- Co(BF4)F in C2/c, (001) surface, ending in half a plane of Co over F, from the bulk band edges: DFT-HSE06 electron affinity 3.53 eV
- brannerite-type copper metavanadate(110) surface in C2/m, No. 12, O-terminated, with O and V beneath: DFT-r2SCAN moment within spheres of topmost atoms (Cu) 0.64 μB
- Ag2InBSe4(102) surface in I-4, No. 82, Se-terminated, with Ag2InBSe2 beneath, from the bulk band edges: DFT-HSE06 electron affinity 4.45 eV
- CeTeCl in Pnma, (001) surface, ending in Cl over Ce: r2SCAN+rVV10 calculated gap at face 0.92 eV
- CaSi2O5 in P-1, (100) surface, ending in O over Si, O and O, from the bulk band edges: DFT-r2SCAN ionization energy 7.30 eV
- yttrium thiophosphate in I4_1/acd, No. 142, F-on-S substitution (F_S), 32g (0.09, 0.11, 0.0): DFT-HSE06 transition level above valence band (+1/-1) 1.83 eV, transition level below conduction band (+1/-1) 1.38 eV
- BaCu6Ge2S8 in Pbcm, K on Ba's site: r2SCAN with HSE06 band edges transition level above valence band (0/-1) 0.09 eV, transition level below conduction band (0/-1) 2.00 eV
- chalcopyrite In0.5Ga0.5P, native Ga interstitial (Ga_i): r2SCAN with HSE06 band edges (remark: further charges may be stable) unpaired electrons (charge +3) 0.00, unpaired electrons (charge +2) 1, unpaired electrons (charge +1) 0.00
- NiMn4O8 in C2/m, (31-2) surface, ending in O over O and Mn: r2SCAN+U surface energy 0.91 J/m²
- ordered BeSn0.5Ge0.5P2 in I-4, No. 82, antisite Ge on the Sn sublattice (Ge_Sn), at the chemical potential limit most favorable to the defect: r2SCAN with HSE06 band edges formation energy with Fermi level in mid gap -0.02 eV
- BiIn2S4(101) surface in Imma, No. 74, terminated by a half layer of In, with In and 4 S beneath: r2SCAN+rVV10 tensile surface stress averaged over directions 1.5 N/m
- LaSiBO5 in P3_1, No. 144, Eu-on-La substitution (Eu_La), at the chemical potential limit most favorable to the defect: r2SCAN with HSE06 band edges formation energy with Fermi level in mid gap 0.02 eV